Computed values

ZrNiGe in P63mc / DFT-r2SCAN / atomic volume 15.9 A^3/atom
Kurrol's salt (NaPO3) in P21/c / DFT-r2SCAN / calculated density 2.62 g/cc / energy relative to the most stable decomposition products 10 meV per atom / cohesive energy Ec 4.99 eV/atom [experiment: density = 2.5 g/cm³ (Kurrol's salt, monoclinic, single crystal, pycnometry or flotation)]
NiFeVO₄ in Imma, transition: Curie / r²SCAN+U fit to orders, Monte Carlo / Curie temperature from energy mapping 424 K [experiment: NiFeVO4 (spinel, Fd-3m): Curie temperature = 610 K]
NaSr₃TaAs₄ in R3m / DFT-PBE / magnetization M 0.00 μB per atom
Ra₃AgO₄ in Pmmm / DFT-r2SCAN / formation energy per atom -2.05 eV/atom
Sr₃Cu₂O₄I₂ in I4/mmm / r²SCAN+rVV10 / largest atom-resolved magnetic moment 0.48 μ_B / spontaneous magnetization 0.00 T / energy gain of the FM state over the most stable alternative spin configuration -54 meV per magnetic atom
KNa₂Cu₃As₂ in R3̄m / DFT-PBE / calculated density 4.13 g/cc / energy relative to the most stable decomposition products -26 meV per atom / cohesive energy Ec 2.78 eV/atom
CuMnSeI in P4/nmm / DFT-r2SCAN / atomic volume 26.5 A^3/atom